At the r2SCAN, with independent particles level, Rh5Fe2Si (Pbam, No. 55) shows a film extinction coefficient at 365 nm of 3.44 and a thin-film refractive index (n) at λ = 365 nm of 2.37.
At the r2SCAN+rVV10 level, Hg3SeS2 (Imm2, No. 44) shows a T_vis (daylight, 10 nm thick film) of 55 %, a localised surface plasmon Q factor (−ε1/ε2) for 633 nm light of 0.00, a R(633 nm) of 28 %, a reflectance difference between polarizations at 633 nm of 0 points and a CIELAB a* − b* of 2.8.